Simulation summary

| formula | symmetry | measured | functional | result |
|---|---|---|---|---|
| Hf3Zr2Ni2 | Cmmm | - | DFT-r2SCAN | density 10.35 g/cm³; formation energy ΔEcp relative to the most competing phases 103 meV atom⁻¹; crystal binding energy relative to isolated atoms 5.88 eV atom⁻¹; total DOS at the Fermi energy 1.07 per eV per atom |
| α-quartz SiO2 | P3221 | density = 2.65 g/cm³ (β-quartz (low-temperature, trigonal), 298 K), cohesive energy = 1857 kJ/mol (α-quartz, 298 K, atomisation enthalpy at 25 °C) | r2SCAN+rVV10 | density 2.71 g/cm³; formation energy ΔEcp relative to the most competing phases -378 meV atom⁻¹; crystal binding energy relative to isolated atoms 6.56 eV atom⁻¹ |
| Ho3Fe4Ge4 | #71 | - | DFT-r2SCAN | density 8.74 g/cm³; formation energy ΔEcp relative to the most competing phases 38 meV atom⁻¹; total DOS at the Fermi energy 0.53 per eV per atom |
| C2N2 | #61 | - | DFT-r2SCAN | density 1.23 g/cm³; formation energy ΔEcp relative to the most competing phases 736 meV atom⁻¹; crystal binding energy relative to isolated atoms 5.47 eV atom⁻¹ |
| Ti8GeSi7 | P-1 | - | DFT-r2SCAN | density 4.55 g/cm³; formation energy ΔEcp relative to the most competing phases 8 meV atom⁻¹; crystal binding energy relative to isolated atoms 5.40 eV atom⁻¹; total DOS at the Fermi energy 0.24 per eV per atom |
| Y4CoTe | #62 | - | DFT-r2SCAN | density 5.71 g/cm³; formation energy ΔEcp relative to the most competing phases 46 meV atom⁻¹; crystal binding energy relative to isolated atoms 4.45 eV atom⁻¹; total DOS at the Fermi energy 0.49 per eV per atom |
| Mg2V2O7 | #12 | Mg2V2O7 (phase not stated): density = 3.1 g/cm³ (298 K) | DFT-r2SCAN | density 3.29 g/cm³; formation energy ΔEcp relative to the most competing phases 14 meV atom⁻¹; crystal binding energy relative to isolated atoms 5.74 eV atom⁻¹ |
| perovskite KMgF3 | - | density = 3.2 g/cm³ | DFT-r2SCAN | density 3.17 g/cm³; formation energy ΔEcp relative to the most competing phases -24 meV atom⁻¹; crystal binding energy relative to isolated atoms 4.62 eV atom⁻¹ |
| CaMg2Bi2 | #164 | density = 5.8 g/cm³ (Al2CaSi2 type, direct density measurement) | r2SCAN+rVV10 | density 5.68 g/cm³; formation energy ΔEcp relative to the most competing phases -94 meV atom⁻¹; crystal binding energy relative to isolated atoms 2.88 eV atom⁻¹ |
| Sc3TaH8 | #139 | - | DFT-r2SCAN | density 5.27 g/cm³; formation energy ΔEcp relative to the most competing phases -17 meV atom⁻¹; crystal binding energy relative to isolated atoms 3.86 eV atom⁻¹; total DOS at the Fermi energy 0.11 per eV per atom |
| TiV2C2 | #166 | - | DFT-r2SCAN | density 5.46 g/cm³; formation energy ΔEcp relative to the most competing phases 8 meV atom⁻¹; crystal binding energy relative to isolated atoms 6.59 eV atom⁻¹; total DOS at the Fermi energy 0.29 per eV per atom |
| Cd2Sn2As3P | C2 | - | r2SCAN+rVV10 | density 5.47 g/cm³; formation energy ΔEcp relative to the most competing phases 2 meV atom⁻¹; crystal binding energy relative to isolated atoms 2.95 eV atom⁻¹ |
| Li4Fe3GaO8 | #166 | - | DFT-HSE06 | density 4.52 g/cm³; formation energy ΔEcp relative to the most competing phases 48 meV atom⁻¹ |
| Ag2HgGeSe3S | #8 | - | r2SCAN+rVV10 | density 6.30 g/cm³; formation energy ΔEcp relative to the most competing phases 24 meV atom⁻¹; crystal binding energy relative to isolated atoms 3.02 eV atom⁻¹ |
| Rb2Cd3SnAs4 | #8 | - | r2SCAN+rVV10 | density 5.34 g/cm³; formation energy ΔEcp relative to the most competing phases -7 meV atom⁻¹; crystal binding energy relative to isolated atoms 2.55 eV atom⁻¹; total DOS at the Fermi energy 0.08 per eV per atom |
| LiAgF4 | #15 | - | DFT-r2SCAN | density 4.41 g/cm³; formation energy ΔEcp relative to the most competing phases -47 meV atom⁻¹; crystal binding energy relative to isolated atoms 3.22 eV atom⁻¹ |
| ordered W0.75Mo0.25S2 | #187 | - | r2SCAN+rVV10 | density 6.91 g/cm³; formation energy ΔEcp relative to the most competing phases 0 meV atom⁻¹; crystal binding energy relative to isolated atoms 5.59 eV atom⁻¹ |
| PuSb3 | #12 | - | DFT-r2SCAN | density 9.30 g/cm³; crystal binding energy relative to isolated atoms 3.16 eV atom⁻¹; total DOS at the Fermi energy 0.88 per eV per atom |
| Hg4SiS6 | #9 | density = 6.67 g/cm³ (monoclinic) | DFT-r2SCAN | density 6.47 g/cm³; formation energy ΔEcp relative to the most competing phases 13 meV atom⁻¹; crystal binding energy relative to isolated atoms 2.57 eV atom⁻¹ |
| CuAlGeS4 | #82 | CuAlGeS4 (tetragonal): density = 3.4 g/cm³ (calculated from lattice parameters, X-ray) | DFT-r2SCAN | density 3.39 g/cm³; formation energy ΔEcp relative to the most competing phases 0 meV atom⁻¹; crystal binding energy relative to isolated atoms 4.04 eV atom⁻¹ |
| YMn2GeSi | #107 | - | DFT-r2SCAN | density 5.72 g/cm³; formation energy ΔEcp relative to the most competing phases 4 meV atom⁻¹; crystal binding energy relative to isolated atoms 4.43 eV atom⁻¹; total DOS at the Fermi energy 0.69 per eV per atom |
| Ruddlesden-Popper Sr2ZrO4 | - | - | DFT-r2SCAN | density 5.07 g/cm³; crystal binding energy relative to isolated atoms 6.33 eV atom⁻¹ |
| Al3C | #166 | - | DFT-r2SCAN | density 2.90 g/cm³; formation energy ΔEcp relative to the most competing phases 119 meV atom⁻¹; crystal binding energy relative to isolated atoms 4.62 eV atom⁻¹; total DOS at the Fermi energy 0.25 per eV per atom |
| Yb2Fe3O7 | #194 | - | DFT-r2SCAN | density 7.08 g/cm³; formation energy ΔEcp relative to the most competing phases 18 meV atom⁻¹; crystal binding energy relative to isolated atoms 5.55 eV atom⁻¹; total DOS at the Fermi energy 0.82 per eV per atom |